DFT results

* HfZrO4 (hafnium zirconium oxide) in Pc, strontium replacing hafnium neighboring nitrogen replacing oxygen, polar orthorhombic phase, Hf and Zr in alternate (001) planes, charge +2, at a 3-fold site of O, C1 symmetry, local vibrational mode: the highest of 2: PBEsol at r2SCAN's lattice (remark: its lab check passed, but had no case like this) ω_harm 1125 cm^-1
* hexagonal GaN, magnesium replacing gallium neighboring iron replacing gallium, charge 0, Cs symmetry, local vibrational mode: the highest of 3, mainly a stretch of N-Mg, in a phonon gap: PBEsol at r2SCAN's lattice (remark: its lab check passed, but had no case like this) ω_harm 454 cm^-1
* a-SiO2 surface at a coverage of 4.1 OH/nm², band of the bend of OH bonded to Si (mixed with the motion of the slab's own bonds; the higher in wavenumber of 2 such; one mode per cell) at the reacting site before the step O-H* + SiHCl3 → O-SiHCl2* + HCl, 1.5 nm² surface cell: rev-vdW-DF2 (remark: such values missed their lab check in r2SCAN+rVV10; one small patch, and a learned potential made the glass; less sure, as it couples to atoms that were held) harmonic vibrational wavenumber ν̃ 852 cm^-1
* β-Si3N4(0001) with surface densities of 6.0 nm⁻² for NH2 and 6.0 nm⁻² for NH, band of the antisymmetric N-H stretch of weakly hydrogen-bonded NH2 bonded to Hf and Si (2 modes per cell) at the reacting site after the step N-HfCl3* + N2H4 → N-HfCl2(NHNH2)* + HCl (earlier: HfCl4 binds at N-H and loses Cl as HCl), 1.5 nm² surface cell: rev-vdW-DF2 (remark: such values missed their lab check in r2SCAN+rVV10; the product may have lower forms) ω_harm (intensity-weighted mean) 3432 cm^-1
* 2H-MoS2 in P63/mmc, sulfur-site vacancy neighboring carbon replacing sulfur, 2H polytype, at the measured lattice, charge -1, Cs but nearly C3v symmetry, local vibrational mode: the 2nd highest of 3: RPBE ω_harm 703 cm^-1
* uncovered (110) face of molybdenum, band of the rock of CH3 bonded to C (mixed with the C-C stretch of CH3 bonded to C; wag of CH2 bonded to C and three Mo; the 3rd highest in wavenumber of 5 such; one mode per cell) at the reacting site after the step ZnEt2 → ZnEt* + Et*, 1.1 nm² surface cell: PBEsol (remark: such values missed their lab check in r2SCAN+rVV10; the product may have lower forms) harmonic vibrational wavenumber ν̃ 1022 cm^-1
* uncovered (111) face of rhodium, band of the umbrella of CH3 bonded to O (one mode per cell) at the reacting site before the step OMe* + H* → MeOH (earlier: MeOH dissociates at a bond to H), 1.0 nm² surface cell: rev-vdW-DF2 (remark: such values missed their lab check in r2SCAN+rVV10) harmonic vibrational wavenumber ν̃ 1395 cm^-1
* hydroxylated α-Al2O3(0001) surface with 15.3 bridging OH groups per nm², band of the bend of OH bonded to two Al (mixed with the rock of CH3 bonded to Al; the 2nd highest in wavenumber of 3 such; 2 modes per cell) at the reacting site after the step O-SiMe3* + Al2Me6 → O-Al2Me5* + SiMe4 (earlier: SiMe3(NMe2) binds at O-H and loses NMe2 as HNMe2), 1.4 nm² surface cell: rev-vdW-DF2 (remark: such values missed their lab check in r2SCAN+rVV10; the product may have lower forms; less sure, as it couples to atoms that were held) ω_harm (intensity-weighted mean) 853 cm^-1
* a-InGaZnO4 surface at a coverage of 6.9 OH/nm², band of the antisymmetric C-H stretch of CH3 bonded to C (4 modes per cell) at the reacting site before the step O-SiH2(NEt2)* + H2O → O-SiH2(OH)* + HNEt2 (earlier: SiH2(NEt2)2 binds at O-H and loses NEt2 as HNEt2), 1.2 nm² surface cell: r2SCAN+rVV10 (remark: such values missed their lab check in r2SCAN+rVV10; one small patch, and a learned potential made the glass) ω_harm (intensity-weighted mean) 3096 cm^-1, anharmonicity-corrected wavenumber (Morse model) 2968 cm^-1, harmonic frequency with H replaced by D 2293 cm^-1
* zinc-blende GaP in F-43m, hydrogen at an interstitial site neighboring silicon replacing gallium, charge 0, C3v symmetry, local vibrational mode: the highest of 4, mainly a stretch of Si-H: RPBE at r2SCAN's lattice harmonic wavenumber for a supercell of 64 lattice sites with single-k-point sampling 1779 cm^-1
* uncovered (0001) face of ruthenium, band of the rock of CH3 bonded to C (2 modes per cell) at the reacting site before the step Et* → CH2=CH2* + H* (earlier: Et is adsorbed alone), 1.0 nm² surface cell: rev-vdW-DF2 (remark: such values missed their lab check in r2SCAN+rVV10) ω_harm (intensity-weighted mean) 970 cm^-1
* ferroelectric orthorhombic HfO2, hydrogen at an interstitial site neighboring hydrogen at an interstitial site, charge -2, C1 symmetry, local vibrational mode: the highest of 6: RPBE at r2SCAN's lattice harmonic wavenumber for a supercell of 96 lattice sites with single-k-point sampling 1692 cm^-1